Simulation summary

With PET-OMat-S (machine-learned potential), we obtain for CaNi2P2 in Fmmm, #69 (lattice parameters set to SmNi2P2 values) a maximum zone-centre phonon frequency ω_max of the modelled cell of 343.3 cm-1.

Calculations on HgCd3Te4 in Pmm2, #25 with DFT-HSE06 yield a maximum zone-centre phonon frequency ω_max of the modelled cell of 150.5 cm-1.

With MACE-MPA-0 (machine-learned potential), we obtain for EuRuIrGe2 in F222, #22 a maximum zone-centre phonon frequency ω_max of the modelled cell of 244.9 cm-1.

With PET-OMat-S (machine-learned potential), we obtain for rhombohedral vanadium sesquioxide (remark: doubtful: the result may have an error that comes from the set-up or the analysis) a maximum zone-centre phonon frequency ω_max of the modelled cell of 657.1 cm-1.

Calculations on Ca3SeSiC2 in Cmmm, #65 with SevenNet-l3i5 (machine-learned potential) yield a maximum zone-centre phonon frequency ω_max of the modelled cell of 1085 cm-1.

Calculations on In5Sb3Te3 in Pmm2, #25 with PET-OMat-S (machine-learned potential) yield a maximum zone-centre phonon frequency ω_max of the modelled cell of 174.7 cm-1.

Calculations on AlB2-type LuB2 in P6/mmm with DFT-r2SCAN (remark: doubtful) yield a maximum zone-centre phonon frequency ω_max of the modelled cell of 722.1 cm-1.

Calculations on BeZnSe2 in I-42d, #122 with DFT-r2SCAN yield a maximum zone-centre phonon frequency ω_max of the modelled cell of 512.3 cm-1.